Simulation summary

## α-quartz SiO2 (P3221)
non-SCC DFTB (tight binding) results
ΔE relative to I41/amd: -9.00 meV/atom